Computed values

According to DFT (PBEsol), interstitial O at the (8 -9 1 5)/(4 -3 -1 -15) asymmetric grain boundary (86°) of hcp Ru (site 120 of 143, sorted from most to least stable with an ML potential, 0.97 solute atoms nm⁻²) (remark: not checked against measurements; the solute changed the boundary's structure) has a binding energy relative to the solute's most stable bulk Ru site, negative when bound of -0.55 eV.